First-principles data

Within HSE06, a (001)-oriented surface of Mo₈WTa₂ (C2/m) (slab thickness = 13.6 Å) is found to have a work function of 3.6 eV.

Within HSE06, InCu₂Ba (R3̄m) (remark: doubtful: it includes the strain energy of another functional's geometry) is found to have a formation energy of -0.2 eV/atom.

Within r2SCAN+rVV10, 1T-titanium(IV) sulfide (P3̄m1) is found to have a lattice constant a of 3.410 Å and a lattice constant c of 5.743 Å. Measurements on TiS2 (P-3m1) find a = 3.407, c = 5.701 Å (hexagonal).

Within r2SCAN+rVV10, Y substituting for Ca in CaSnO3 (R-3) (1 in 8) is found to have a substitution energy of 0.2 eV.

Within r²SCAN, VIr2Te3Se3 (Cm) is found to have a density of states within about 0.4 eV of the Fermi level of 0.416 states/eV per atom, a spin polarisation near the Fermi level of 16.20 % and a largest spin moment on one atom of 1.958 μB.

Within SevenNet-0 (machine-learned potential), Pd5Ni (C2/m) is found to have a volume of 15 Å³/atom.

Within rev-vdW-DF2, ordered GaSe₀.₅S₀.₅ (P3̄m1) is found to have a calculated band gap of 1.1 eV.

Within r²SCAN, Pt₂BaAs₂ (I4/mmm) is found to have a volume of 21 Å³/atom.

Within r²SCAN, the point defect Ir_V in ilmenite-type VCuO₃ (R3̄) (1 of 8 replaced) is found to have a calculated widest gap near the Fermi level of 0.466 eV and a calculated gap between filled and empty levels of 0.000 eV.

A (010)-oriented surface of ordered GaP₀.₇₅Sb₀.₂₅ (Cm) (slab thickness = 5.9 Å) was studied in HISS+SOC, where its calculated band gap equals 1.0 eV.

A (100)-oriented surface of Cu₂LuSi₂ (I4/mmm) (slab thickness = 5.8 Å) was studied in SevenNet-l3i5 (machine-learned potential), where its surface energy equals 1.5 J/m2.

A (100)-oriented surface of Zn₉CaSr₂ (C2/m) (slab thickness = 4.5 Å) was studied in HSE06, where its work function equals 2.9 eV.

The point defect Ni_Mn in MnMo₂Ti (F4̄3m) (1 of 8 replaced) was studied in HSE06, where its density of states within about 0.4 eV of the Fermi level equals 0.590 states/eV per atom.

S substituting for B in Mn2FeB2 (P4/mbm) (12.5% S) was studied in HSE06, where its density of states within about 0.4 eV of the Fermi level equals 0.219 states/eV per atom, its spin polarisation near the Fermi level equals -10.78 %, its net spin moment of the cell equals 35.76 μB and its largest spin moment on one atom equals 3.472 μB.

ordered FeNi₅As₀.₅P₀.₅ (I4/mmm) was studied in WC (remark: doubtful: it includes the strain energy of another functional's geometry), where its formation energy equals -0.2 eV/atom.

Within PBEsol+DMFT, a (001)-oriented surface of IrFe₂ (Cmcm) (slab thickness = 10.1 Å) (remark: not the ground state) is found to have a largest lasting moment of a d shell in the paramagnet of 1.859 μB, a largest instantaneous moment of a d shell of 2.450 μB and a mass enhancement of the quasiparticles of 2.756.

Cd substituting for Cu in Ti2CoCu (Fm-3m) (1 in 8) was studied in AM05, where its density of states within about 0.4 eV of the Fermi level equals 1.245 states/eV per atom.

Within r²SCAN, a (001)-oriented surface of ordered Hf₀.₂Zr₀.₄Ti₀.₄N (Immm) (slab thickness = 15.6 Å) (remark: doubtful) is found to have a density of states within about 0.2 eV of the Fermi level of 0.439 states/eV per atom.

The point defect Fe_As (6-fold site) in alpha-arsenic(III) telluride (1 of 12 replaced) was studied in r2SCAN+rVV10, where its lattice constant a equals 14.61 Å, its lattice constant b equals 3.997 Å, its lattice constant c equals 9.947 Å, its mean distance from the doped site to its 6 nearest neighbours equals 2.760 Å and its change in volume per atom equals -1.675 %.

AlNiCo₂ (I4̄m2) was studied in r²SCAN, where its density of states within about 0.4 eV of the Fermi level equals 0.760 states/eV per atom, its spin polarisation near the Fermi level equals -59.33 % and its largest spin moment on one atom equals 1.842 μB.

Within DD-r2SCANH, Ge substituting for Sb in Cs4Au2AsSb (Amm2) (1 in 4) is found to have a calculated widest gap near the Fermi level of 1.310 eV, a calculated gap between filled and empty levels of 1.310 eV, a net spin moment of the cell of 1 μB and a largest spin moment on one atom of 0.243 μB.

A (110)-oriented surface of BiPdCa (F4̄3m) (slab thickness = 11.8 Å) was studied in PET-OMat-S (machine-learned potential), where its surface energy equals 0.6 J/m2.

A neutral O vacancy (site 3 of 4) in KB2TaO6 (Pmn21) (40-atom cell) was studied in DD-r2SCANH, where its calculated widest gap near the Fermi level equals 4.931 eV and its calculated gap between filled and empty levels equals 4.931 eV.

Within HSE06, the point defect Li_Na in ordered K₀.₅Na₀.₅RuO₃ (C2/c) (25% Li doping) (remark: not the ground state) is found to have a lattice constant a of 8.019 Å, a lattice constant b of 13.80 Å, a lattice constant c of 6.862 Å, a mean distance from the doped site to its 4 nearest neighbours of 2.131 Å and a change in volume per atom of -1.710 %.